1. amorphous Ga-Zn oxide (Ga:Zn = 1:1), H atom (neighbours Zn at 1.68 Å (which has 3 O), Ga at 2.08 Å (4 O); nearest O at 2.41 and 2.53 Å; H at 1.52 Å) with the most spin in its sphere at an O vacancy holding two H (charge +1; as two H on metals; the missing O was bonded to 2 Ga and 1 Zn; nearest metals Ga at 2.0 Å, Zn at 2.0 Å, Ga at 2.4 Å, Zn at 3.1 Å and Ga at 3.2 Å): LAK on r²SCAN geometries (remark: a learned potential made the glass; the structure isn't a minimum in HSE06; this form is never the stable one in HSE06) s-channel spin population in the atom's projector augmented-wave sphere 0.157 electrons
2. CH3CCH3 adsorbed on Si-terminated C49-TiSi2(021) (axes a < c < b): rev-vdW-DF2 net charge of the adsorbed species by Bader analysis -1.01 e, work function change upon adsorption at one adsorbate per 1.36 nm² -0.16 eV, highest harmonic vibrational frequency of the adsorbate 2983 cm⁻¹
3. dititanium nitride in P4₂/mnm, point defect Ni_N: RPBE on r²SCAN geometries (remark: not checked against measurements) dissolution energy of Ni with bulk Ni and N₂ as reference states 5.42 eV
4. N₂ adsorbed on the Hf/N-terminated HfN(100) surface: rev-vdW-DF2 (remark: this method missed its lab check; the program warned about an electronic state) surface binding energy of the adsorbate, Eb (negative if bound) -0.69 eV, E_form using NH₃ gas and H₂ gas as references 1.00 eV
5. gas-phase reaction CH3CH(OH)CH2NCH2 → CH3CHOH + CH2NCH2: ωB97M(2)//PBE0-D3(BJ) (remark: not checked against measurements) ΔrH(298 K) 324.6 kJ/mol
6. an isolated pair of neutral Rb and Mo atoms, lowest electronic state found, relative to the separate atoms: scalar-relativistic LDA (remark: not checked against measurements) pair interaction energy at an interatomic distance of 2.4 Å 0.149 eV, pair interaction energy at an interatomic distance of 2.6 Å -0.395 eV, pair interaction energy at an interatomic distance of 2.8 Å -0.743 eV, pair interaction energy at an interatomic distance of 3 Å -0.939 eV
7. polar orthorhombic (Pca21) HfO2 with La on 12.5% of the cation sites and compensating vacancies on 3.12% of the O sites, stress-free, one quasi-random Hf28La4O62 cell: r²SCAN+rVV10 effective coordination number of La 7.4, mean bond length of lanthanum atoms 2.442 Å, effective coordination number of Hf 6.4, mean bond length of hafnium atoms 2.124 Å, effective coordination number of O 3.2, mean bond length of oxygen atoms 2.137 Å
8. SiO₂(101) (α-cristobalite, OCH₃ coverage 4.9 nm⁻²), butanethiol adsorbed, in-plane cell area 1.63 nm²: HSE06-D3(BJ)//r²SCAN+rVV10 (remark: not checked against measurements) adsorption energy of the intact molecule, negative when bound -0.51 eV
9. electron ionization of gaseous SiCl₃(OH) with neutral loss of SiCl₃ to leave OH⁺ and 2 free electrons: PBE0-D3(BJ)//ωB97X-D3(BJ) (remark: not checked against measurements) 0 K thermochemical threshold energy 18.23 eV
10. gas-phase dissociative electron attachment e⁻ + Ta(NtBu)(NEtMe)2 → Ta(NtBu)(NEtMe)⁻ + NEtMe: PBE0-D3(BJ)//ωB97X-D3(BJ) (remark: not checked against measurements) 0 K thermochemical threshold energy 3.32 eV
11. C interstitial near SiO₂ on polar-face 4H-SiC, interface 2 between 4H-SiC (C face, (0001̄)) and amorphous SiO₂, 2.2 Å into the SiO₂, bonded to 2 O + 1 Si at charge +2, to 1 O + 2 Si at charge -2: TASK (remark: one site in one model; includes a wider rearrangement of the stack; the same calculation in HSE06 missed its lab check) effective U for charge state +1 0.58 eV, effective U for charge state 0 2.65 eV, effective U for charge state -1 0.59 eV
12. surface reaction CH₂NH_ads → CHNH_ads + H_ads on single-crystal Ru(0001): rev-vdW-DF2 (remark: this method missed its lab check) ETS − EIS, with the adsorbed reactant as initial state 0.13 eV, transition-state energy referenced to the vapour-phase reactant -1.82 eV
13. In-substituted Si₃Ge (P-4m2, 12.5% of the Ge sublattice, dopant concentration 1.5×10²¹ cm⁻³), long-range-ordered alloy, regularly spaced neutral dopants, constrained to the pristine r2SCAN cell, no SO coupling: TASK on r²SCAN geometries (remark: not checked against measurements) rms hole–impurity matrix element times supercell volume at momentum transfer 0.81 Å⁻¹, 0.34 eV from the band edge 160 eV Å³
14. polar orthorhombic (Pca21) Hf0.5Zr0.5O2, clamped to the polar phase's (111) plane at 0% biaxial strain, in its own lowest orientation, one quasi-random Hf16Zr16O64 cell: r²SCAN+rVV10 cell volume normalised by the number of cation sites 33.50 Å³, average in-plane stress (positive = tensile, negative = compressive) 0.0 GPa
15. rutile germanium dioxide in P4₂/mnm, point defect Y_Ge, q = -1, defect density 1×10²⁰ cm⁻³, without phonon-carrier scattering: PBEsol (partly with r²SCAN force constants) + T-matrix and Boltzmann transport (remark: the same calculation in r2SCAN missed its lab check on dopants that give free carriers; the defect's scattering is probably a little low; rough, as an atom is too loosely held to be harmonic) κL (⊥ c, 300 K) 29.0 W/(m·K), lattice contribution to the thermal conductivity in the c direction at 300 K 46.6 W/(m·K)
16. amorphous TiO₂ film surface with an areal OH density of 4.1/nm², reaction O-H* + HfCl4 → O-HfCl3* + HCl at a full inhibitor layer of pyridine (bound by pyridine + H* → C5H6N*; 1.4 per nm²), 1.46 nm² periodic slab, gas held at 10 Pa: transition-state theory on optB88-vdW//r²SCAN+rVV10 (remark: not checked against measurements; from a constrained structure, not a true saddle; includes a rearrangement of the surface; one patch of a glass that a learned potential made; the reference layer relaxed to a lower form; with estimated vibrations) Arrhenius activation energy for reaction from the adsorbed state (250 °C) 0.42 eV, log10 of the forward rate constant from the adsorbed state (s⁻¹) at 250 °C 9.0, decadic logarithm of the reaction probability per incident molecule at 250 °C 0.0
17. amorphous Al₂O₃ film surface with an areal OH density of 7.2/nm², reaction [C4H4N]* + MoCl5 → Cl* + [C4H4N]MoCl4 at a full inhibitor layer of pyrrole (bound by pyrrole + OH* → C4H4N* + H2O; 2.7 per nm²), less one molecule per cell,, 1.11 nm² periodic slab, gas held at 10 Pa: transition-state theory on r²SCAN+rVV10 (remark: not checked against measurements; from a constrained structure, not a true saddle; one patch of a glass that a learned potential made; the slab has a lower form; with estimated vibrations) Arrhenius activation energy for reaction from the adsorbed state (400 °C) 0.86 eV, base-10 logarithm of the Arrhenius A factor for reaction from the adsorbed precursor state in s⁻¹ at 400 °C 13.2, log10 of the forward rate constant from the adsorbed state (s⁻¹) at 400 °C 6.8, decadic logarithm of the reaction probability per incident molecule at 400 °C 0.0
18. Ti(CH3)2Cp adsorbed on Si-terminated TiSi(210) (axes b < c < a): rev-vdW-DF2 nearest surface Si distance from adsorbate Ti 2.53 Å, shortest Ti(adsorbate)–Ti(surface) bond length 3.10 Å, nearest surface Ti distance from adsorbate C 2.31 Å, nearest surface Ti distance from adsorbate H 2.04 Å, max. Ti-C bond length (adsorbate) 2.42 Å, longest C-C bond length in the adsorbate 1.43 Å
19. freestanding (110)-oriented HfO₂ thin film 8 cation layers thick, cut from the ferroelectric orthorhombic Pca2_1 phase, polar along c, each face carrying 1 NH in place of 1 O per 36 Å²: r²SCAN+rVV10 (remark: not checked against measurements; sensitive to the arrangement of H; the k-mesh can miss a band edge) electron affinity E_vac − EC (bulk EC, avg. of both faces) 1.14 eV
20. platinum dialuminide in Fm3̄m, migration of the N interstitial, p(N₂) = 1 bar, dilute-solution approximation, compound formation neglected: PBEsol + harmonic transition-state theory on rescaled r²SCAN geometries and vibrations (remark: not checked against measurements; a lower, broken-up form of the interstitial isn't counted) common logarithm of the permeability coefficient in atoms per metre per second at 100 °C -3.1, common logarithm of the permeability coefficient in atoms per metre per second at 400 °C 6.4, common logarithm of the permeability coefficient in atoms per metre per second at 800 °C 11.0
21. Al₂O₃ on (001)-oriented Si, Al atom (bonded to 5 O at 1.79 to 1.98 Å; 7.0 Å into the amorphous Al2O3 from the interface) in a stack: PBEsol ΔSCF on HSE06 geometries (remark: atoms' shifts narrowly missed their lab check; one small model of the interface; the frozen core made Al's shifts 12% off in test molecules) ΔBE(Al 2p) vs. the amorphous Al₂O₃ interior mean 0.40 eV, initial-state contribution to the Al 2p core-level shift relative to the mean line inside the amorphous Al₂O₃ 0.43 eV, screening contribution to the Al 2p binding energy shift relative to the average in the amorphous Al₂O₃ interior -0.03 eV
22. gaseous ZnMe(NEtMe): PBE0-D3(BJ) magnitude of the dipole moment 0.24 D, orbital energy of the HOMO -5.55 eV, calculated ε_LUMO − ε_HOMO 5.24 eV, ZPE 380.4 kJ/mol, standard-state entropy at 298 K 405 J/(mol K), wavenumber of the strongest IR-active mode in the harmonic approximation 2950 cm⁻¹
23. substitutional H on an O site in amorphous gallium zinc oxide (Ga/Zn = 2/1), H attached to Ga (1.56 Å) and a second Ga (2.05 Å), 2.45 Å from the closest O, charge state q = -1: r2SCAN (remark: a learned potential made the glass; this method's wavenumbers just missed their lab check) maximum harmonic vibrational wavenumber of H 1916 cm⁻¹, Bader charge of H -0.44 e
24. otherwise H-covered Si(110), reaction SiH3Cl(g) → SiH2Cl* + H* (dissociative adsorption) at two bonded surface atoms (bare Si and bare Si), 1.25 nm² cell: RPBE//r²SCAN+rVV10 (remark: r2SCAN+rVV10 missed its lab check on barriers) barrier height referenced to the adsorbed state 0.19 eV, apparent activation energy (TS relative to the separated reactants) 0.32 eV, barrier for the reverse reaction 1.95 eV, overall energy barrier (largest rise from any state to a later one) 0.32 eV